Computed values

Calculations on a Li–H defect pair (Li_Ga–H_i) in α-gallium nitride (charge 0, spin 1/2, about Cs symmetry, nucleus: N with 4 Ga at 1.94 to 1.96 Å, 3.0 Å from the atom with the most spin, mean of 2 alike) with r²SCAN on HSE06 geometries yield a quadrupole coupling eQVzz/h of ¹⁴N of 0.29 MHz and a net spin on the atom (in its Voronoi cell) of 0.056 electrons.
Calculations on an In atom (bonded to 6 O; 3.75 Å from the defect) at an O vacancy holding one H (charge -1; as H on metal; the missing O was bonded to 2 In and 2 Zn; nearest metals In at 2.2 Å, In at 2.3 Å, Zn at 2.4 Å, Ga at 2.9 Å and Zn at 3.0 Å) in non-crystalline In–Ga–Zn oxide with [In]:[Ga]:[Zn] = 2:1:3 with LAK on r²SCAN geometries (remark: such values missed their lab check, which had only other elements; a learned potential made the glass; it may ionize in a larger cell; metals trap two of the electrons, and in HSE06 such forms are almost never as stable as charge +1; the sign means little, as η is near 1) yield a quadrupole coupling C_Q of ¹¹⁵In of -211 MHz.
Calculations on an H atom (of a hydroxyl; nearest O at 0.970 and 2.46 Å; its O has Zn at 2.07 Å (which has 4 O), In at 2.27 Å (6 O), In at 2.37 Å (6 O)) at interstitial H (charge +1; as a hydroxyl; nearest metals Zn at 2.4 Å, In at 2.7 Å, In at 2.7 Å, In at 2.8 Å and Zn at 2.9 Å) in amorphous In-Ga-Zn oxide (In:Ga:Zn = 2:1:2) with LAK on r²SCAN geometries (remark: such values missed their lab check, which had only other elements; a learned potential made the glass) yield a quadrupole coupling C_Q of ²H of 0.294 MHz and a field-gradient asymmetry η of 0.02.
With LC-ωPBE-D3(BJ)/SMD//B3LYP-D4, we obtain for the aqueous reaction HF + Si(OH)2(OSiH3)(CH2CH2CH2NH2) → SiF(OH)2(CH2CH2CH2NH2) + SiH3(OH) (undissociated molecules at 1 mol/L in pure water, no explicit solvent) (remark: checked against only a few measurements; the continuum hydrates HF too weakly) a Gibbs energy of reaction at 25 °C of -31.2 kJ/mol.
Calculations on the reaction Hf-N + H2 → Hf-H + H-N of one molecule with one Hf-N bond in glassy Hf2Si2O5N2 (one 2.01 Å bond chosen for a low-energy saddle point, first shell 3 O + 2 N around the attacked Hf and 4 Hf around the leaving N, whose remaining bonds make angles of 96°, 103° and 151° with that bond) with r²SCAN on r²SCAN+rVV10 geometries (remark: barely checked against measurements; a learned potential made the glass; probably about 0.2 eV too low, to judge by coupled cluster on molecules; the search is unsure in glasses with a metal; the attacked bond doesn't fully break) yield a transition-state energy (relative to the free gas and the empty glass) of 0.61 eV and an activation barrier (from the molecule's lowest state beside the bond) of 0.42 eV.
Calculations on Ru(CH2CHCHCH2)(CO)3* → Ru(CO)3* + CH2CHCHCH2* on CO-precovered Ru(0001) (7.5 CO/nm²) (simulation cell of 1.59 nm² in the surface plane) with RPBE//rev-vdW-DF2 (remark: the saddle has no imaginary mode on a rigid slab) yield an energy of the transition state relative to the gas-phase reactant of 2.63 eV.
Calculations on polar o-HfO2 with 6.25% of the cations replaced by Gd and 1.56% of the O sites left vacant as compensation ((111) thin film, in-plane biaxial strain -1%, one Hf30Gd2O63 quasirandom supercell, homogeneous ferroelectric switching along the polar/spacer layer-exchange path) with LDA (remark: not checked against measurements) yield a switching barrier of 59.3 meV per formula unit, an energy of the reversed state relative to the start, with the dopants left in place of 20.5 meV per formula unit and a spontaneous polarization (half the charge switched along c) of 53.9 μC/cm².
Calculations on Ge on Si's site next to Se on Si's site in diamond cubic Si [Fd-3m] (charge +1, spin 1/2, about C3v symmetry, nucleus: Si with 4 Si at 2.36 Å, 8.13 Å from the atom with the most spin, mean of 6 alike) with HSE06 (remark: probably depends on the cell's size; the isotropic part lacks core polarization) yield a principal ²⁹Si hyperfine value (smallest in size) of -12.1 MHz, a principal ²⁹Si hyperfine value (middle in size) of -12.1 MHz and a principal ²⁹Si hyperfine value (largest in size) of -13.1 MHz.
Calculations on a Ta–H defect pair (Ta_Hf–H_i) in HZO [Pc] (M_tot = 0 μ_B at q = -2, M_tot = 1 μ_B at q = -3) with DD-r²SCAN yield a mass-weighted displacement ΔQ between the charge states (-2/-3) of 2.20 amu^½ Å and a largest displacement of an atom between the charge states (-2/-3) of 0.17 Å.
With r2SCAN, we obtain for a Ge–vacancy defect pair (Ge_Y–V_O) in cubic yttria (charge -3, on the Y site with 6 O at 2.25 to 2.33 Å, atom: O with 1 Ge at 1.94 Å and 3 Y at 2.20 to 2.30 Å, 1.9 Å from the defect) a Bader charge of O (ground state) of -1.38 e and a change in the Bader charge of O (from the perfect crystal) of 0.09 e.
With ωB97M-V/SMD//B3LYP-D4, we obtain for acid hydrolysis of the Si-O bond of Si(CF3)(OH)2-OSiH3 by H3O⁺ in water (cluster model of a low-k film or silane monolayer) (associative pathway, 3 additional explicit waters, etchant concentration 1 mol/L) (remark: this method missed its lab check; probably too high, as the hydronium must stay beside the bond) an electronic energy of the product complex relative to the separated reactants of -14.6 kJ/mol.
With transition-state theory on rev-vdW-DF2//r²SCAN+rVV10, we obtain for the reaction WCl5 → WCl4* + Cl* (dissociative adsorption) on bare TiN(100) (1.16 nm² cell) (remark: r2SCAN+rVV10 missed its lab check on barriers; its electronic state is in doubt) a log10 of the rate constant of crossing the barrier in s⁻¹ (from the adsorbed state, 100 °C) of 0.4, a log10 of the rate constant of crossing the barrier in s⁻¹ (from the adsorbed state, 200 °C) of 3.1, a log10 of the rate constant of crossing the barrier in s⁻¹ (from the adsorbed state, 300 °C) of 4.8 and a log10 of the rate constant of crossing the barrier in s⁻¹ (from the adsorbed state, 400 °C) of 6.0.
Calculations on interstitial Au in beta-MoSi2 [P6222] (in the growth that favours it most, with chemical potentials relative to the elements of 0 eV for Au) with r²SCAN with HSE06 band edges (remark: an unsure finite-size correction; a lower state may be missing; the defect may not keep this charge in a larger cell; not checked against measurements) yield a formation energy with Fermi level at valence band top (charge -2) of 7.99 eV and a formation energy with Fermi level at valence band top (charge -3) of 8.73 eV.
Calculations on β-Ga2O3 (C2/m) with Bi on 1.67% of the Ga sites (6.3×10²⁰ cm⁻³) (periodic array of neutral dopants, site beside 6 O, at the undoped r2SCAN lattice, no spin-orbit coupling) with r2SCAN (remark: not checked against measurements) yield a shift of the valence band edge on doping (aligned at the host's cores) of -0.005 eV, a spectral weight kept by the valence band edge of 97 %, a share of the valence band edge on Bi of 0.1 %, a shift of the conduction band edge on doping (aligned at the host's cores) of 0.177 eV, a spectral weight kept by the conduction band edge of 85 % and a share of the conduction band edge on Bi of 2.5 %.
Calculations on vacancy-mediated migration of Fe in cubic rhodium aluminide [Pm-3m] (occupying the Rh lattice site, associated with a missing Rh atom) with RPBE on r²SCAN geometries (remark: not checked against measurements) yield a solute-vacancy binding energy (positive if they attract) of -0.07 eV.
Calculations on free-standing 2H-WSe2 ML with Co at one W site and an H atom adsorbed beside it with r²SCAN+rVV10 (remark: such values missed their lab check) yield a transition level above valence band (-1/-2) of 2.03 eV, a transition level below conduction band (-1/-2) of -0.32 eV and a transition level relative to the vacuum level (-1/-2) of -3.32 eV.